[r2SCAN] Pd13Te2 (P-1), (010) surface: work function = 4.75 eV
[r2SCAN] La2Pt3Si (R-3m, no. 166), (20-25) face: work function = 2.85 eV